First-principles data

Crystal & Space group & Method & Calculated band gap [eV] \\
\hline
YPtAl3 & Pnma, orthorhombic & DFT (r2SCAN) & 0.00 \\
GaMo4Se8 & Imm2 & hybrid DFT (HSE06) & 0.90 \\
Tl2Mn2InS6 & C2/m, monoclinic & hybrid DFT (HSE06) & 0.00 \\
Na3Li2ReO6 & C2/m, monoclinic & DFT (r2SCAN) & 2.70 \\
NaUO(PO4) & C2/c, monoclinic & hybrid DFT (HSE06) & 3.54 \\
CuMg3O4 & Cmmm, orthorhombic & hybrid DFT (HSE06) & 2.84 \\
C17H14FNO3 & P21 & hybrid DFT (HSE06) & 5.06 \\
C32H28Cu2N4O12 & P-1, triclinic & hybrid DFT (HSE06) & 3.99 \\